Computed values

compound; case; theory; remark; result
a-Al2O3 (7.2 OH/nm²); "reaction O-H* + MoO2Cl2 → O-MoO2Cl* + HCl at a full inhibitor layer of 2,2,6,6-tetramethyl-3,5-heptanedione (enol) (bound by Hthd + OH* → C11H19O2* + H2O; 1.8 per nm²), less one molecule per cell,, 1.11 nm² cell, gas at 10 Pa"; transition-state theory on r2SCAN+rVV10; "not checked against measurements; one patch of a glass that a learned potential made; the slab has a lower form; with estimated vibrations"; "log10[k_des(product) (s⁻¹)] at 400 °C 12.3; log10 of the reaction probability per impingement at T = 400 °C 0.0"
a-HfO2 (6.7 OH/nm²); "reaction C3H9OSi* + H2O → C3H10OSi + OH* at a full inhibitor layer of chlorotrimethylsilane (bound by SiMe3Cl + H* → SiC3H9* + HCl; 2.5 per nm²), 1.19 nm² cell, gas at 10 Pa"; transition-state theory on r2SCAN+rVV10; "this method missed its lab check on layers' densities and losses; one patch of a glass that a learned potential made"; "log10[k_des(product) (s⁻¹)] at 250 °C 11.8; log10 of the reaction probability per impingement at T = 250 °C -4.7"
Si(110):H with one Si–H bond per top-layer atom; reaction Si-H* + AsH3 → Si-AsH2* + H2, 1.25 nm² cell, gas at 10 Pa; transition-state theory on optB88-vdW//r2SCAN+rVV10; not checked against measurements; log10[k_des(product) (s⁻¹)] at 250 °C 11.9
methyl-terminated amorphous SiO2 with residual OH (2.8 Si-CH3 and 1.4 OH per nm²), a model of SiOCH; "reaction C4H10O3P* + H2 → BuPO3H2 + H* at a full inhibitor layer of butylphosphonic acid (bound by BuPO3H2 + OH* → PC4H10O3* + H2O; 0.7 per nm²), 1.45 nm² cell, gas at 10 Pa"; transition-state theory on r2SCAN+rVV10; "this method missed its lab check on layers' densities and losses; one patch of a glass that a learned potential made; the slab may have a lower form"; "log10[k_des(product) (s⁻¹)] at 250 °C 12.7; log10 of the reaction probability per impingement at T = 250 °C -18.6"
fully H-covered 4H-SiC(0001) with one adatom on each top Si site; reaction Si-H* + aniline → Si-NHPh* + H2, 0.98 nm² cell, gas at 10 Pa; transition-state theory on rev-vdW-DF2//r2SCAN+rVV10; "not checked against measurements; on the hexagonally stacked one of this polytype's two terraces"; log10[k_des(product) (s⁻¹)] at 250 °C 12.2
amorphous Si3N4 surface with 4.3 NH2 nm⁻² and 4.3 NH nm⁻²; reaction N-H* + Ta(NMe2)5 → N-Ta(NMe2)4* + HNMe2 (Ta(NMe2)5 = pentakis(dimethylamido)tantalum), 1.16 nm² cell, gas at 10 Pa; transition-state theory on optB88-vdW//r2SCAN+rVV10; "not checked against measurements; its edge-sharing tetrahedra may be unusually reactive; one patch of a glass that a learned potential made; the slab has a lower form"; log10[k_des(product) (s⁻¹)] at 250 °C 12.9
a-TiO2 (4.1 OH/nm²); "reaction C5H13O3Si* + H2 → C5H14O3Si + H* at a full inhibitor layer of trimethoxy(propyl)silane (bound by Si(nPr)(OMe)3 + H* → SiC5H13O2* + CH4O; 2.0 per nm²), 1.46 nm² cell, gas at 10 Pa"; transition-state theory on r2SCAN+rVV10; "this method missed its lab check on layers' densities and losses; one patch of a glass that a learned potential made; with estimated vibrations"; "log10[k_des(product) (s⁻¹)] at 250 °C 11.9; log10 of the reaction probability per impingement at T = 250 °C -21.8"